Calculated properties

[optB86b-vdW] Mo3 S5 Se3 Ti1 (P3m1, #156), on the lattice of TiSn3S5Se3: net magnetic moment μ = 0.3 μB/atom
[r2SCAN] Ge7 Si1 (P4̄m2, #115), -2% uniaxial strain along [110] (remark: without LO-TO splitting): top zone-centre optical mode = 404 cm⁻¹
[HISS] Ca2 Cd1 Cu1 Ga6 (C222, #21): average volume per atom = 20 Å^3/atom
[HSE06] C2 Mo3 Nb1 (P3̄m1, #164): calculated band gap = 0.0 eV